Calculated properties

According to B3LYP-D4/C-PCM, the intermediate in the aqueous cleavage of the B-N bond of B(OH)2-NHBH2 (a cluster model of boron nitride) by F⁻ (3 further explicit waters, etchant at 1 mol/L, associative path; at this point: adduct) has a B–N distance to the leaving group of 1.529 Å, a B–F bond distance (new bond) of 1.476 Å and an entering group–reaction centre–leaving group bond angle of 108 degrees.
According to ωB97X-D3(BJ), gaseous B(NCO)3 (name: tris(isocyanato)borane) has a center-to-ligand B-N separation of 1.432 Å and a ∠N–B–N of 120 degrees.
At the B3LYP-D4/C-PCM level, the third intermediate in the aqueous cleavage of the B-N bond of B(NH2)(OH)-NHB(NH2)2 (a cluster model of boron nitride) by HF2⁻ (3 further explicit waters, etchant at 1 mol/L, associative path; at this point: adduct) shows a B–N distance to the leaving group of 1.642 Å, a B–F bond distance (new bond) of 1.450 Å and an entering group–reaction centre–leaving group bond angle of 103 degrees.
According to B3LYP-D4/C-PCM, the first intermediate in the aqueous cleavage of the B-N bond of B(NH2)(OH)-NHB(NH2)2 (a cluster model of boron nitride) by HF2⁻ (3 further explicit waters, etchant at 1 mol/L, associative path; at this point: adduct) has a B–N distance to the leaving group of 1.495 Å, a B–F bond distance (new bond) of 1.446 Å and an entering group–reaction centre–leaving group bond angle of 112 degrees.